Simulation summary

Formula  Case  Method  Remark  ⁶⁷Zn C_Q [MHz]  Quadrupolar asymmetry parameter η_Q
In-Ga-Zn oxide (amorphous, 1:1:2 metal atomic ratio)  Zn atom (with a share of the trapped electrons; neighbours O at 1.94, 2.02 and 2.17 Å; nearest metal In at 2.63 Å; 2.33 Å from the defect) at interstitial H (charge -1; as a hydroxyl; nearest metals Zn at 2.3 Å, Zn at 2.4 Å, In at 2.5 Å, Zn at 2.8 Å and Zn at 3.1 Å)  LAK on r2SCAN geometries  such values missed their lab check; a learned potential made the glass; metals trap two of the electrons, and in HSE06 such forms are almost never as stable as charge +1  23.2  0.37
glassy InGaZnO4  Zn atom (with a share of the trapped electrons; neighbours O at 1.94, 2.00 and 2.36 Å; nearest metal Ga at 2.42 Å; 1.54 Å from the defect) at an O vacancy (charge 0; the missing O was bonded to 1 Ga and 3 Zn; nearest metals Ga at 1.5 Å, Zn at 1.5 Å, Zn at 2.6 Å, Zn at 2.7 Å and Ga at 3.6 Å)  r2SCAN  such values missed their lab check; a learned potential made the glass  26.3  0.45